Simulation summary

According to LAK, CrB-type BV (relaxed using the r2SCAN functional, c the shortest axis and b the longest) has a mean Fermi velocity of 4.73 ×10⁵ m/s.

At the HSE level, Au2InGa2 (space group P63/mmc) (r2SCAN structure) shows a mean Fermi velocity of 12.2 ×10⁵ m/s.

At the LAK level, RuSiZr (space group P-62m) (r2SCAN-relaxed structure) shows a mean Fermi velocity of 5.11 ×10⁵ m/s.

At the GGA-PBEsol level, AlNZr<sub>3</sub> (space group Cmcm) (relaxed using the r2SCAN functional, a the shortest axis and b the longest) shows a mean Fermi velocity of 4.07 ×10⁵ m/s.

At the GGA-PBEsol level, Ir3Sn7 (space group Im-3m) (r2SCAN structure) shows a mean Fermi velocity of 3.73 ×10⁵ m/s.

According to GGA-PBEsol, Ir<sub>3</sub>Zr<sub>5</sub> (space group P6<sub>3</sub>/mcm) (r2SCAN-relaxed structure) has a mean Fermi velocity of 2.85 ×10⁵ m/s.

According to GGA-PBEsol, AuTe2I (space group Pmma) (r2SCAN structure, axes b < c < a) (remark: without dispersion, so weakly bound layers or chains may lie too far apart; its Fermi surface is small, so slight doping could change this greatly) has a mean Fermi velocity of 4.23 ×10⁵ m/s.

At the HSE level, OTi<sub>3</sub> (space group P-31c) (r2SCAN-relaxed structure) shows a mean Fermi velocity of 1.91 ×10⁵ m/s.

According to LAK, Heusler InNi<sub>2</sub>Zr (space group Fm-3m) (r2SCAN-relaxed structure) has a mean Fermi velocity of 3.69 ×10⁵ m/s.

At the HSE level, LuZn2 (space group Imma) (r2SCAN structure, axes a < b < c) shows a mean Fermi velocity of 7.26 ×10⁵ m/s.

According to HSE, GeSbTi (space group P4/nmm) (r2SCAN-relaxed structure) has a mean Fermi velocity of 6.72 ×10⁵ m/s.

At the HSE level, GeLi<sub>2</sub>Zn (space group P6<sub>3</sub>/mmc) (r2SCAN-relaxed structure) shows a mean Fermi velocity of 7.55 ×10⁵ m/s.

According to r2SCAN + SOC, LuSi (space group Cmcm) (relaxed using the r2SCAN functional, c the shortest axis and b the longest) has a mean Fermi velocity of 5.87 ×10⁵ m/s.

According to GGA-PBEsol, Al<sub>2</sub>C<sub>3</sub>Ti<sub>5</sub> MAX phase (r2SCAN-relaxed structure) has a mean Fermi velocity of 4.36 ×10⁵ m/s.

At the r²SCAN level, hexagonal BaS<sub>3</sub>Ti (space group P6<sub>3</sub>/mmc) (r2SCAN-relaxed structure) (remark: its Fermi surface is small, so slight doping could change this greatly; it has a gap, or nearly one, in some functional, so may be no metal) shows a mean Fermi velocity of 2.47 ×10⁵ m/s.

According to HSE, cubic O<sub>3</sub>Re (r2SCAN-relaxed structure) has a mean Fermi velocity of 10.7 ×10⁵ m/s.

According to r2SCAN + SOC, Bi<sub>2</sub>Pt (space group P31m) (r2SCAN-relaxed structure) (remark: without dispersion, so weakly bound layers or chains may lie too far apart) has a mean Fermi velocity of 5.29 ×10⁵ m/s.

According to r²SCAN, Ge<sub>3</sub>Lu<sub>3</sub>Ni<sub>2</sub> (space group Cmcm) (r2SCAN-relaxed structure, a < b < c) has a mean Fermi velocity of 4.52 ×10⁵ m/s.

At the r2SCAN + SOC level, BPd<sub>4</sub>Sr (space group Pnma) (r²SCAN geometry, b < a < c setting) shows a mean Fermi velocity of 5.18 ×10⁵ m/s.

At the GGA-PBEsol level, LaMg<sub>2</sub>Ni (space group Cmcm) (relaxed using the r2SCAN functional, a the shortest axis and b the longest) shows a mean Fermi velocity of 3.86 ×10⁵ m/s.

According to r²SCAN, AsInPt<sub>5</sub> (space group P4/mmm) (r2SCAN-relaxed structure) has a mean Fermi velocity of 7.69 ×10⁵ m/s.

According to r2SCAN + SOC, CrB-type BNb (relaxed using the r2SCAN functional, c the shortest axis and b the longest) has a mean Fermi velocity of 6.91 ×10⁵ m/s.

According to LAK, B<sub>4</sub>LuRu (space group Pbam) (relaxed using the r2SCAN functional, c the shortest axis and b the longest) has a mean Fermi velocity of 5.10 ×10⁵ m/s.

At the LAK level, B20 CoSi (r2SCAN-relaxed structure) shows a mean Fermi velocity of 1.72 ×10⁵ m/s.